Computed values

r2SCAN+rVV10 gives the band of the antisymmetric N-C stretch of CH3 bonded to N (the highest in wavenumber of 3 such; one mode per cell) at the reacting site after the step Hf-O-H* + SiH(NMe2)3 → Hf-O-SiH(NMe2)2* + HNMe2 (earlier: HfCl4 binds at O-H and loses Cl as HCl, then H2O replaces the grafted group's Cl with OH, releasing HCl (three times)) on α-cristobalite SiO2(101) surface with 4.9 single silanol groups per nm² (cell covering 1.6 square nanometres) (remark: such values missed their lab check in r2SCAN+rVV10; the product may have lower forms) a wave number (harmonic) of 1204 1/cm and a harmonic wavenumber with deuterium substituted for hydrogen of 1197 1/cm.
r2SCAN predicts that In on Ga's site next to Li on Ga's site in wurtzite GaN [P63mc] (charge -2, Cs symmetry, local vibrational mode: the highest of 9, mostly of atoms other than the defect's Li) (remark: may lie within the host's longitudinal optical band) has a wave number within the harmonic approximation of 772 1/cm and a harmonic vibrational frequency with one ¹⁴N atom 1.99 Å from the defect's Li replaced by ¹⁵N of 761 1/cm.
r2SCAN+rVV10 gives the band of the O-C stretch of CH3 bonded to O (one mode per cell) at the reacting site before the step OMe* → O* + CH3* (earlier: OMe is adsorbed alone) on pristine Rh(111) slab (cell covering 1.0 square nanometres) (remark: such values missed their lab check in r2SCAN+rVV10) a wave number (harmonic) of 1010 1/cm and a harmonic wavenumber with deuterium substituted for hydrogen of 994 1/cm.
r2SCAN+rVV10 predicts that a gain peak (mostly the wag of CH2 bonded to C and N) in the infrared difference spectrum (after less before, reacting groups only, field normal to the surface, 20 cm-1 line width) of the step Hf(NEtMe)4 → Hf(NEtMe)3* + NEtMe* on Ge(100)-p(2×2) (clean, buckled dimers) (cell covering 1.3 square nanometres) (remark: the product may have lower forms) has a wave number (harmonic) of 1371 1/cm.
r2SCAN+rVV10 gives a gain peak (mostly the scissor of NH2 bonded to Hf and N) in the infrared difference spectrum (after less before, reacting groups only, field normal to the surface, 20 cm-1 line width) of the step N-HfCl3* + N2H4 → N-HfCl2(NHNH2)* + HCl (earlier: HfCl4 binds at N-H and loses Cl as HCl) on β-Si3N4(0001) with 6.0 NH2/nm² and 6.0 NH/nm² (cell covering 1.5 square nanometres) (remark: such values missed their lab check in r2SCAN+rVV10; the product may have lower forms) a wave number (harmonic) of 1622 1/cm.
rev-vdW-DF2 predicts that the band of the rock of CH3 bonded to Ge (mixed with the scissor of GeH2 bonded to C and Si; the lower in wavenumber of 2 such; one mode per cell) at the reacting site after the step GeH3CH3(g) → GeH2CH3* + H* (at the two atoms of one dimer (bare Si and bare Si)) on bare Si(001)-2×1 (cell covering 2.4 square nanometres) (remark: the product may have lower forms) has a wave number (harmonic) of 796 1/cm.
PBEsol gives the band of the O-H stretch of OH bonded to two Al (2 modes per cell) at the reacting site before the step O-H* + (O)2HfCl2* → (O)3HfCl* + HCl (earlier: HfCl4 binds at O-H and loses Cl as HCl, then the grafted group loses Cl as HCl to another O-H) on hydroxylated α-Al2O3(0001) surface with 15.3 bridging OH groups per nm² (cell covering 1.4 square nanometres) (remark: such values missed their lab check in r2SCAN+rVV10) an intensity-weighted mean harmonic frequency of 3668 1/cm.
r2SCAN+rVV10 predicts that a gain peak (mostly the O-H stretch of weakly hydrogen-bonded OH bonded to Hf and Si) in the infrared difference spectrum (after less before, reacting groups only, field normal to the surface, 20 cm-1 line width) of the step O-H* + HfCl4 → O-HfCl3* + HCl on 4H-SiC(0001) surface with each topmost Si atom terminated by one OH group (cell covering 1.0 square nanometres) (remark: an idealized termination; the product may have lower forms) has a wave number (harmonic) of 3584 1/cm.
r2SCAN predicts that N on O's site next to Ta on Hf's site in HfO2 [Pca21] (charge +2, at a 3-fold site of O, C1 symmetry, local vibrational mode: the only one) (remark: its lab check passed, but had no case like this; may lie within the host's longitudinal optical band) has a wave number within the harmonic approximation of 814 1/cm, a harmonic wavenumber after ¹⁴N → ¹⁵N isotopic substitution at the defect N atom of 803 1/cm and a harmonic vibrational frequency with ¹⁸O substituted for ¹⁶O at an O site 1.55 Å from the defect N atom of 800 1/cm.
PBEsol gives the band of the antisymmetric Ti-O stretch of O bonded to three Ru and Ti (mixed with the Ru-O stretch of O bonded to three Ru and Ti; one mode per cell) at the reacting site after the step TiCl4 → TiCl3* + Cl* on Ru(0001), with a quarter layer of O in hcp hollows (2×2) (1.0 nm² cell) (remark: such values missed their lab check in r2SCAN+rVV10; the product may have lower forms) a wave number (harmonic) of 512 1/cm.
r2SCAN gives a zirconium dopant on an yttrium site neighboring a silicon dopant on an yttrium site in bixbyite Y2O3 (charge 0, C1 symmetry, local vibrational mode: the 3rd highest of 3) (remark: its lab check passed, but had no case like this) a wave number within the harmonic approximation of 705 1/cm and a harmonic wavenumber for ²⁸Si → ³⁰Si isotopic substitution at the Si atom of the defect of 700 1/cm.
rev-vdW-DF2 gives the band of the bend of OH bonded to Ga and In (the higher in wavenumber of 2 such; one mode per cell) at the reacting site before the step O-H* + HfCl4 → O-HfCl3* + HCl on a-InGaZnO4 (6.9 OH/nm²) (cell covering 1.2 square nanometres) (remark: such values missed their lab check in r2SCAN+rVV10; one small patch, and a learned potential made the glass) a wave number (harmonic) of 1042 1/cm.
PBEsol predicts that the band of the wag of H bonded to Mo and Si (one mode per cell) at the reacting site after the step SiH3* → SiH2* + H* (earlier: SiH4 dissociates at its bond to H) on pristine Mo(110) slab (cell covering 1.1 square nanometres) (remark: such values missed their lab check in r2SCAN+rVV10; the product may have lower forms) has a wave number (harmonic) of 261 1/cm.
r2SCAN gives Ga on As's site next to interstitial H in zinc-blende GaAs [F-43m] (charge -1, Cs symmetry, local vibrational mode: the highest of 3, an asymmetric Ga-H-Ga stretch) (remark: the cell may be too small; rough, as the stretch pulls hard on its neighbours) a wave number within the harmonic approximation of 1896 1/cm, a harmonic mode frequency ω (64-site supercell, Brillouin zone sampled at one point) of 1859 1/cm and a harmonic vibrational frequency of the deuterated defect (H → D) of 1345 1/cm.